Formula; Space group; Case; Functional; Remark; Result
NaLaGa4S8; Fddd; N on S's site, site 32h at 0.0 0.34 0.5; r2SCAN with HSE06 band edges; -; "zero-phonon line (ZPL) for electron capture at q = 0 2.19 eV; Franck–Condon shift for electron capture at charge 0 0.76 eV; average phonon energy for electron capture in charge state 0 29 meV; lower limit of the Huang-Rhys parameter for electron capture at q = 0 26.4; classical barrier height Eb for radiationless electron capture at defect charge 0 0.68 eV; free-to-bound emission peak (radiative electron capture, initial q = 0) 1.44 eV"
Bi1.833Eu0.167Te3; R-3m; random alloy; r2SCAN+rVV10; -; enthalpy of formation -0.4 eV atom⁻¹
Sr3WN4; Pmn21; interstitial N; r2SCAN with HSE06 band edges; -; "(0/+) thermodynamic transition level above the valence band edge 0.75 eV; (0/+) thermodynamic transition level below the conduction band edge 2.38 eV; (-/0) thermodynamic transition level above the valence band edge 1.85 eV; (-/0) thermodynamic transition level below the conduction band edge 1.27 eV"
wurtzite ZnO; P63mc; N on O's site next to S on O's site; r²SCAN; "N_O–S_O can rearrange into a lower defect; the host may rearrange around N_O(+3)"; binding energy of the complex for (N(O)–S(O))[3+] from N(O)[3+] + S(O)[0] (> 0 is attractive) 0.70 eV
YZnGe(0001) slab; No. 194; terminated by a half-occupied layer of Y, with Ge beneath; r²SCAN; -; displacement of surface yttrium atoms away from the middle of the slab -0.36 Å
CoP₂O₆(001) slab; No. 15; terminated by 2 O, with O and P beneath, from the bulk band edges; r2SCAN+U; -; valence band maximum below the vacuum level 8.8 eV
GdNiP; P63/mmc; (10-10) surface, ending in 0.5 Gd (out of 2 Gd) over Ni (out of NiP), P (out of NiP), 1.5 Gd (out of 2 Gd) and NiP; r²SCAN; -; magnetization integrated within the sphere around each topmost Gd atom 7.19 μB
GaAs; -; As–As defect pair (AsGa–AsGa); HSE; -; "(2+/3+) thermodynamic transition level above the valence band edge 0.04 eV; (2+/3+) thermodynamic transition level below the conduction band edge 1.31 eV"